Simulation summary

- H-covered Si(001)-2×1 with rebonded SB steps, reaction H(g) + H* → H2(g) (abstraction by a radical) at a surface Si atom that is rebonded to a step, 4.73 nm² cell: rev-vdW-DF2//r2SCAN+rVV10 (remark: not checked against measurements) net reaction energy including product desorption, from separated reactants to separated products -1.28 eV, product-complex energy relative to the separated reactants (products adsorbed, not yet desorbed) -1.32 eV, desorption energy of the gas-phase product 0.04 eV